With r²SCAN+U, we obtain for Li4 Mn1 O6 Ta1 (C2, no. 5) a heat of formation of -2.55 eV/atom. With r2SCAN, we obtain for La1 P4 Y3 (Cmmm, no. 65) an Y–P nearest-neighbor distance of 2.84 Å and a La–P nearest-neighbor distance of 2.94 Å. Calculations on Br4 Cd1 Mn1 (R-3m, no. 166) with r²SCAN+U+rVV10 yield an average Bader charge of Cd of 1.07 e, an average Bader charge of Mn of 1.36 e and an average Bader charge of Br of -0.61 e. With r²SCAN+rVV10, we obtain for O1 Te1 Zr1 (P4/nmm, no. 129) an E(VB) − E(VB−1) of 0.00 eV. Calculations on Pm1 S3 Sc1 (Pnma, no. 62) with r2SCAN yield a cell volume per atom of 22.1 Å^3/atom. With r²SCAN shifted to the HSE06 gap+SOC, we obtain for Cl1 Na1 O3 U1 (P2_1/m, no. 11) a direct optical absorption onset E_onset at 1 μm⁻¹ of 3.44 eV, a theoretical E_onset − E_g of 0.12 eV, a direct optical absorption onset E_onset at 10 μm⁻¹ of 3.71 eV, a coefficient of direct absorption for 589 nm light of 0.00 per μm and a limiting efficiency of a 0.5-micrometre-thick solar cell based on the direct absorption spectrum of 1.4 %. With r2SCAN, we obtain for Al1 P3 Pt7 Sr2 (I-4m2, no. 119) a bandwidth of hyperbolic dispersion of 0.00 eV and an interband ε_2 averaged over 800–2500 nm of 36. Calculations on CsYCdCl6 (P312) with HSE06 yield a theoretical E_g of 5.67 eV. Calculations on Ba3 La3 Mg1 Se8 (R-3m, no. 166) with r²SCAN+rVV10 yield a bare Drude plasma energy of 2.05 eV, a lowest plasmon frequency of 0.88 eV, a photon-energy span of the clear window above the plasmon of 1.86 eV, an α_s (opaque sample) of 80 %, a visible light transmittance of a 10 nm film of 90 % and a bandwidth of hyperbolic dispersion of 0.00 eV. Calculations on I6 Pu2 Y1 (C2/m, no. 12) with r²SCAN+rVV10 yield an average atomic basin volume of yttrium from Bader analysis of 16.8 Å³, an average atomic basin volume of plutonium from Bader analysis of 25.6 Å³ and an average atomic basin volume of iodine from Bader analysis of 45.4 Å³. With r2SCAN, we obtain for Ge1 Hf1 Ti1 (P-62m, no. 189) a Hf 5d projected DOS at the Fermi level (states/eV per Hf atom) of 0.48, a Ti 3d projected DOS at the Fermi level (states/eV per Ti atom) of 0.72, a Ge 4s projected DOS at the Fermi level (states/eV per Ge atom) of 0.007 and a Ge 4p projected DOS at the Fermi level (states/eV per Ge atom) of 0.076. With r2SCAN, we obtain for Cr1 Pd3 (I4/mmm, no. 139) a theoretical E_g of 0.00 eV.